Simulation summary

B-tantala in C2/c, monoclinic, Se on the Ta site, 1 in 12
functional: rev-vdW-DF2
remark: doubtful: it includes the strain energy of another functional's geometry
substitution energy: 9.5 eV

tetragonal CaPd4In2 (100) in P4_2/mnm, tetragonal, 11.7 Å film
functional: optB88-vdW
workfunction: 3.7 eV

hexagonal Mg3Y3CuZnAl in P-6, hexagonal, neutral antisite Al on the Mg sublattice, 27-atom cell
functional: r2SCAN
N(E) within ~0.4 eV of EF: 0.604 states/eV per atom

tetragonal Zr4PtCu in I422, tetragonal
functional: EAM (force field)
wavenumber of the lowest-lying optical phonon at the Brillouin zone centre (negative if imaginary): 76.61 cm-1

hexagonal BaSr4InAl5 in P-6m2, hexagonal, Sn on the Al site (3-fold site), 1 in 20
functional: PET-OMAD-S (machine-learned potential)
substitution energy: -0.9 eV

PtNi2Cu5 in I4/mmm
functional: HSE06
N(E) within ~0.2 eV of EF: 0.309 states/eV per atom

orthorhombic silicon dioxide in Ibam, orthorhombic, Fe on the Si site (site 2 of 2), 1 in 12
functional: CAM-B3LYP
remark: doubtful
computed width of the largest electronic gap close to EF: 5.100 eV
lab value: undoped SiO2 (amorphous, fused silica): band gap = 8.9 eV

monoclinic Bi2Sb4SeTe8 in Cm, monoclinic
functional: PET-OMat-S+D3(BJ) (machine-learned potential)
remark: without LO-TO splitting
ω_max(Γ): 161 cm-1